Computed values

## orthorhombic MnFe$_3$Co$_2$Ni$_2$ (Fmmm), +2% biaxial strain in (001), no Poisson relaxation
DFT (PBE) results
avg. NN distance r$_{NN}$: 2.510 Å
minimum first-shell coordination distance d$_{min}$ of Ni: 2.510 Å
maximum first-shell bond length around nickel: 3.144 Å

## SrZrO3 (Pm-3m), on the lattice of SrTiO3
optB88-vdW results
remark: doubtful
hole effective mass m$_h$* harmonically averaged over directions: 0.575 m₀

## rhombohedral Mn$_3$Fe$_2$O$_5$ (R$\bar{3}$m)
MACE-MPA-0 (machine-learned potential) results
elastic stiffness constant C$_{44}$: 37.06 GPa
VRH Poisson's ratio: 0.389
v$_L$ (polycrystal): 6.738 km s⁻¹
polycrystalline transverse sound velocity: 2.877 km s⁻¹
Debye temperature from elastic constants: 429.9 K

## In$_2$Te$_3$, sheet, both in-plane lattice constants changed by -2%
DFT (PBEsol) results
remark: doubtful
strain-induced change in total energy: 8.123 meV per atom

## Ag2As2S3Te3 (Cm)
PBE+D3(BJ) results
calculated VBM–CBM gap: 0.0 eV

## orthorhombic Cs$_2$S$_3$ (Cmc2$_1$), sheared by +5.4% between the [010] and [001] axes
r2SCAN meta-GGA results
electron band mass: 0.68 m₀

## SnPt$_3$S$_8$, sheet
HSEsol results
valence band maximum below the vacuum level: 6.9 eV

## Ag2ZnSnS4 (Pmn21)
DFT (PBEsol) results
remark: doubtful: the gap is so narrow that the bands may be inverted
hole effective mass m$_h$* harmonically averaged over directions: 0.177 m₀